Computed values

zinc-blende gallium phosphide (F-43m, no. 216), phosphorus vacancy next to nitrogen on the phosphorus site (VP–NP), defect charge +1, C1 point symmetry
functional: PBEsol at r²SCAN's lattice
length of the shortest N–Ga bond at the defect center in a supercell of 64 lattice sites with single-k-point sampling: 1.956 Å